Computed values

GGA-PBEsol run on otherwise H-covered Ge(001)-2×1, with its top layer of Si, band of the Si-H stretch of SiH2 bonded to two Ge (the higher in wavenumber of 2 such; one mode per cell) at the reacting site before the step Cl* + H* → HCl(g) (with both atoms from the first of two neighbouring top atoms that aren't dimerised (SiH-Cl and SiH-H); each site atom also has an outer H), cell area 2.6 nm² finished: average interatomic distance in the bonds that stretch = 1.500 angstrom
r²SCAN+rVV10 run on clean (2 × 1) Si(001) surface, band of the antisymmetric C-H stretch of CH3 bonded to Si (2 modes per cell) at the reacting site after the step SiH3CH3(g) → SiH2CH3* + H* (at neighbouring atoms of two dimers in one row (bare Si and bare Ge)), cell area 2.4 nm² (remark: the product may have lower forms) finished: average interatomic distance in the bonds that stretch = 1.094 angstrom, longitudinal Cartesian force constant between the bonded atoms = 30.2 eV/Å²
r²SCAN+rVV10 run on bare beta-Si3N4 (0001), band of the antisymmetric C-H stretch of CH2 bonded to C and N (one mode per cell) at the reacting site after the step Hf(NEtMe)4 → Hf(NEtMe)3* + NEtMe*, cell area 1.5 nm² (remark: the product may have lower forms) finished: average interatomic distance in the bonds that stretch = 1.106 angstrom, longitudinal Cartesian force constant between the bonded atoms = 26.2 eV/Å²
r²SCAN+rVV10 run on (101) surface of α-cristobalite SiO2 with 4.9 Q³ silanols/nm², band of the O-H stretch of hydrogen-bonded OH bonded to Si (the lower in wavenumber of 2 such; one mode per cell) at the reacting site after the step O-H* + Hf(MeCp)2Me(OMe) → O-Hf(MeCp)2(OMe)* + CH4, cell area 1.6 nm² (remark: the product may have lower forms) finished: average interatomic distance in the bonds that stretch = 0.978 angstrom, longitudinal Cartesian force constant between the bonded atoms = 42.2 eV/Å², H···O hydrogen-bond length = 1.93 angstrom
GGA-PBEsol run on hydroxylated m-HfO2(-111) (2.3 terminal OH and 2.3 μ-OH per nm²), band of the N-H stretch of NH bonded to C and Hf (one mode per cell) at the reacting site after the step OH* + aniline → NHPh* + H2O, cell area 1.3 nm² (remark: the product may have lower forms) finished: average interatomic distance in the bonds that stretch = 1.025 angstrom
r²SCAN+rVV10 run on bare Ru(0001), band of the antisymmetric C-H stretch of CH3 bonded to Si (2 modes per cell) at the reacting site before the step Cl* + SiMe3* → SiMe3Cl (earlier: SiMe3Cl dissociates at its bond to Cl), 1.0 nm² cell finished: average interatomic distance in the bonds that stretch = 1.094 angstrom, longitudinal Cartesian force constant between the bonded atoms = 30.3 eV/Å²
GGA-PBEsol run on clean Si0.75Ge0.25(001)-2×1, band of the Si-H stretch of SiH bonded to Ge and two Si (one mode per cell) at the reacting site after the step Si2H6(g) → Si2H5* + H* (at the two atoms of one dimer (bare Si and bare Si)), 2.4 nm² cell (remark: the product may have lower forms) finished: average interatomic distance in the bonds that stretch = 1.508 angstrom
HSE06-D3(BJ) run on (0001)-oriented α-Al2O3 with a hydroxylated surface (15.3 bridging OH sites/nm²), band of the O-H stretch of hydrogen-bonded OH bonded to two Al (one mode per cell) at the reacting site before the step O-H* + SiMe3Cl → O-SiMe3* + HCl, cell area 1.4 nm² finished: average interatomic distance in the bonds that stretch = 0.969 angstrom
r²SCAN+rVV10 run on saturated AlN(10-10) with one Al–NH2 bond per topmost Al and one N–H bond per topmost N, band of the Mo-Cl stretch of Cl bonded to Mo (one mode per cell) at the reacting site after the step N-H* + MoO2Cl2 → N-MoO2Cl* + HCl, cell area 0.9 nm² (remark: the product may have lower forms) finished: average interatomic distance in the bonds that stretch = 2.382 angstrom, longitudinal Cartesian force constant between the bonded atoms = 6.9 eV/Å²